Computed values

ZrWSe₈ [P422] by PET-OMat-S (machine-learned potential) => ΔEf -0.49 eV per atom
Cs₃ClBr₂ [P6̄m2] by LDA => ΔEf -2.22 eV per atom
T′-samarium cuprate by PBEsol => ΔEf -2.52 eV per atom
Sc2LaAlO6 [R3] by PBEsol => ΔEf -3.46 eV per atom
BaHfO₂ [R3m] by SevenNet-0 (machine-learned potential) => ΔEf -2.44 eV per atom
HfMoN₂ [P4/mmm] by MS2 (remark: doubtful: it includes the strain energy of another functional's geometry) => ΔEf -0.96 eV per atom
W₂Ge [Ibam] by PBE => ΔEf 0.32 eV per atom
MnNiO₂ [I4₁/amd] by PBE => ΔEf -0.86 eV per atom
scandium monotelluride (ScTe) [F4̄3m] by PBEsol => ΔEf -0.74 eV per atom
InWO₃ [Pm3̄m], started as R-3c by PBE => ΔEf -1.62 eV per atom
AuInSn3 [Cc] by PET-OMat-S (machine-learned potential) => ΔEf -0.11 eV per atom
Hf₂SnSiO₈ [Immm] by PBE => ΔEf -2.74 eV per atom
Sn₂SbNbO₆ [Pmm2] by MACE-MPA-0 (machine-learned potential) => ΔEf -1.64 eV per atom
Ba₂H₃NS₆ [P6̄2m] by MACE-MPA-0 (machine-learned potential) => ΔEf -0.61 eV per atom
gadolinium aluminate perovskite [Pnma] by PBE+U => ΔEf -3.68 eV per atom [observed: formation enthalpy -1785 kJ/mol, or -3.7001 eV/atom (perovskite, 298 K)]
stolzite (lead tungstate) by PBE (remark: doubtful: it includes the strain energy of another functional's geometry) => ΔEf -1.93 eV per atom [observed: formation enthalpy -1121.3 kJ/mol (tetragonal, 298 K)]
TaVC₂ [P3m1] by revPBE (remark: doubtful: it includes the strain energy of another functional's geometry) => ΔEf -0.07 eV per atom
Cu₂SnGeO₆ [R3] by SevenNet-l3i5+D3(BJ) (machine-learned potential) => ΔEf -1.14 eV per atom
lithium indium telluride (LiInTe₂) [I4/mcm] by PBEsol (remark: doubtful: it includes the strain energy of another functional's geometry) => ΔEf -0.47 eV per atom
SrVO2Se [P4/mmm] by PW91 (remark: doubtful: it includes the strain energy of another functional's geometry) => ΔEf -1.84 eV per atom
ordered InSe₀.₇₅S₀.₂₅ [P3m1] by PBE+D3(BJ) => ΔEf -0.50 eV per atom
TaMoTe₄ [P2/m] by rVV10 => ΔEf -0.13 eV per atom
tungsten phosphide (WP) [P6̄m2] by SCAN => ΔEf -0.32 eV per atom
Y2ScGaN4 [R-3m] by TPSS (remark: doubtful: it includes the strain energy of another functional's geometry) => ΔEf -1.36 eV per atom